When Cs2ZnF5 (P4/mmm) (-2% biaxial strain in the (001) plane) is calculated with HSE06, the V/N is 21.3 Å3/atom.
We ran r²SCAN+rVV10 on BaRh₂As (R-3m, rhombohedral) and found that its DOS within ~0.2 eV of EF is 0.383 states/eV per atom and its Fermi-surface average of vF is 4.567 10⁵ m/s.
When TiHf₄AlC₂ (P-6m2, hexagonal) is calculated with r2SCAN, the DOS within ~0.2 eV of EF is 0.362 states/eV per atom.
When scandium monosilicate (Cmc2₁, orthorhombic) is calculated with PBEsol, the orientationally averaged effective hole mass (harmonic average) is 1.862 mₑ, the G_VRH is 73.72 GPa, the VRH Young's modulus is 187.6 GPa, the ν (Hill average) is 0.273 and the longitudinal sound speed in the polycrystalline material is 8.078 km s⁻¹.
We ran r2SCAN on Ti₄TaCu₃ (P4/mmm, tetragonal) and found that its bulk modulus B0 is 140 GPa.
When IrCu2Al (I4/mmm) is calculated with MACE-MPA-0 (machine-learned potential), the formation energy is -0.25 eV atom⁻¹.
We ran r²SCAN+D3(BJ) on InBrCl₂ (P1, triclinic) (remark: without LO-TO splitting) and found that its highest-frequency Γ mode without LO–TO splitting is 277 cm-1.
We ran HSE06 on La2GeSi (Pmc21) and found that its DOS within ~0.2 eV of EF is 0.695 states/eV per atom.
We ran PBEsol on Zr₂WMo (P4mm, tetragonal) and found that its V/N is 18.4 Å3/atom.
We ran PBEsol on Na₃MnH₆ (R-3, rhombohedral) and found that its V/N is 10.5 Å3/atom.
We ran r²SCAN+SOC on BaSrPt2Ge6 (Amm2) and found that its calculated band gap is 0.00 eV.
When CaZrP2O8 (P-3m1) is calculated with r²SCANh+SOC, the calculated band gap is 5.05 eV.
Measurements on unstrained CdS (sphalerite, F-43m) find a band gap of 2.42 eV (298 K). When zinc-blende CdS (F-43m) (+1.5% uniaxial strain along [111], other dimensions held) is calculated with HSE06, the calculated band gap is 2.07 eV.
When HgIn₄As₄S (R3m, rhombohedral) is calculated with r²SCAN+D3(BJ), the formation energy is -0.36 eV atom⁻¹.
We ran BEEF-vdW on Ti₃Pt₄ (I4/mmm, tetragonal) (+0.8% axial strain in the [100] direction) and found that its calculated band gap is 0.00 eV.
We ran r²SCAN+D3(BJ) on Sb₆S₃Se₂Te₄ (Cm, monoclinic) and found that its formation energy is -0.21 eV atom⁻¹.
When ZnInGaZrN₄ (Pm, monoclinic) is calculated with HSE06, the V/N is 13.6 Å3/atom.
We ran PBEsol on Ga3NP2 (P63mc) and found that its calculated band gap is 0.00 eV.
We ran HSE06 on Ti2RuZn (P4/mmm) and found that its V/N is 14.8 Å3/atom.
We ran PBEsol on Sc2NbZn (P4/mmm) (remark: without LO-TO splitting) and found that its highest-frequency Γ mode without LO–TO splitting is 230 cm-1.
We ran HSE06 on SrPd₄Ag (F-43m, cubic) and found that its formation energy is -0.42 eV atom⁻¹.
When Mg₂CdZnTe₄ (Cm, monoclinic) (+1.5% axial strain in the [010] direction) is calculated with DD-RSH-CAM, the calculated lowest direct band-gap energy E_dir is 2.695 eV.
We ran HSE06 on ZrTa (P4/nmm, tetragonal) and found that its DOS within ~0.2 eV of EF is 1.009 states/eV per atom, its Fermi-surface average of vF is 4.319 10⁵ m/s, its G_VRH is 55.26 GPa, its VRH Young's modulus is 144.3 GPa, its single-crystal elastic constant C11 is 201.4 GPa and its single-crystal elastic constant C12 is 84.03 GPa.
When V4GaC2As (P-6m2) is calculated with PBEsol, the formation energy is -0.61 eV atom⁻¹.